## In3AuAl3Ge2 [P-62m], +2.4% biaxial strain in the (10-10) plane
r2SCAN results
calculated E$_{g}$: 0.00 eV

## Rb4CdAs2 [R-3m]
HSE06 results
calculated E$_{g}$: 1.06 eV

## C$_{2}$H$_{2}$Cl$_{4}$ [No. 14]
EV93 results
calculated E$_{g}$: 5.57 eV

## Ta$_{4}$Mo$_{3}$Ir [No. 47], +1.6% equibiaxial strain in (001)
LDA results
calculated E$_{g}$: 0.00 eV

## α-calcium difluoride, uniaxial [111] strain of -0.5%
PBEsol results
calculated E$_{g}$: 7.26 eV
experiment: unstrained CaF2 (Fm-3m): band gap 12.0 eV (298 K)

## MnGeCl$_{4}$ [No. 12]
HSE06 results
calculated E$_{g}$: 3.98 eV

## HfZrCu$_{2}$Ga$_{2}$ [No. 187]
HSE06 results
calculated E$_{g}$: 0.00 eV

## Au$_{3}$CuS$_{2}$ [No. 141]
LDA results
calculated E$_{g}$: 0.30 eV

## Zn$_{2}$LaBiO$_{6}$ [No. 148], [11$\bar{2}$0], [1$\bar{1}$00] shear strain component = +5.4%
HSE06 results
calculated E$_{g}$: 3.37 eV

## IrPt2PdSi4 [Pm], -1.6% uniaxial strain along [001]
PBEsol results
calculated E$_{g}$: 0.00 eV

## Cs3Na2Cl3IBr [I-4m2], on the lattice of Cs3Ag2Cl3IBr
HSE06 results
calculated E$_{g}$: 4.31 eV

## C2H6Zn [P21/c], on the lattice of C2H6Hg
DD-r2SCANH results
calculated E$_{g}$: 7.14 eV

## VPd$_{6}$In [No. 123]
HSE06 results
calculated E$_{g}$: 0.00 eV

## Al6Si5 [R-3c]
HSE06 results
calculated E$_{g}$: 1.00 eV

## K4CdCl6 [R-3c], +1.5% biaxial strain in the (0001) plane
revM06 results
calculated E$_{g}$: 6.89 eV

## FeCo$_{2}$Ni [No. 119], +1.6% equibiaxial strain in (001)
HISS results
calculated E$_{g}$: 0.00 eV